First-principles data

RbTlNiCl6 [P312] by r2SCAN+U+rVV10 -> field gradient Vzz (Ni) 0.26 ×10²¹ V/m², field gradient's asymmetry (Ni) 0.00, quadrupole coupling size (Ni) 1.02 MHz, highest NQR line (Ni) 0.512 MHz, field gradient Vzz (Cl) -11.7 ×10²¹ V/m², field gradient's asymmetry (Cl) 0.77
Rb3Y3TiSe8 [R-3m] by r2SCAN+rVV10 -> field gradient Vzz (Rb) -6.23 ×10²¹ V/m², field gradient's asymmetry (Rb) 0.24, quadrupole coupling size (Rb) 20.1 MHz, highest NQR line (Rb) 10.1 MHz, field gradient Vzz (Y) 2.34 ×10²¹ V/m², field gradient's asymmetry (Y) 0.31
MgCuAu4 [C2/m] by r2SCAN -> field gradient Vzz (Mg) -0.41 ×10²¹ V/m², field gradient's asymmetry (Mg) 0.99, quadrupole coupling size (Mg) 1.97 MHz, highest NQR line (Mg) 0.523 MHz, field gradient Vzz (Cu) -1.27 ×10²¹ V/m², field gradient's asymmetry (Cu) 0.92
Ca3Ni4Sn2 [C2/m] by r2SCAN -> field gradient Vzz (Sn) 17.0 ×10²¹ V/m², field gradient's asymmetry (Sn) 0.24